First-principles data

Formula, Symmetry, Case, Theory, Result
CsGaS2-mC16, C2/c, "(001) surface, 5.5 Å film", vdW-DF-cx, electron affinity χ 2.38 eV
ordered Hg0.6Cd0.4Se0.2Te0.8, Cm, -, DFT-r2SCAN, average nearest-neighbor distance around Cd (CN = 4) 2.802 Å
ordered Hf0.5Zr0.5N, I41/amd, "neutral point defect v_{Zr}, 32-atom cell, chemical potentials of the pure elements", DFT-PBEsol, formation energy 3.02 eV
ordered In0.5Ga0.25Al0.25N, Pm, "neutral point defect v_{N} (next to 1 Al), cell size N_atoms = 32", DFT-PBE, computed largest eigenvalue gap in the neighborhood of the Fermi level 1.460 eV; computed energy separation between the highest filled and lowest empty states 0.000 eV